Computed values

Crystal; Symmetry; System; Method; Result
Ca₃CdO₄; P4/mmm; -; r2SCAN+rVV10; calculated minimum direct band gap 2.774 eV
Mg₅Zn₂O₇; R3̄m; [112̄0] axis strained uniaxially by +1.5%; DFT (PBEsol); "c-axis lattice parameter 51.01 angstrom; crystal density 4.534 g/cm³; average distance from each atom to its closest neighbor 2.097 angstrom; minimum first-shell coordination distance d_min of Mg 2.088 angstrom; distance from Mg to its farthest first-shell neighbor 2.128 angstrom; avg. transverse strain ε_T -0.334 %"
Mg2SSe; Ima2; -; DFT (PBE); mean atomic volume 25 Å^3/atom
Ba2SrHf3O9; P-3m1; -; MACE-MPA-0 (machine-learned potential); K_0 161 GPa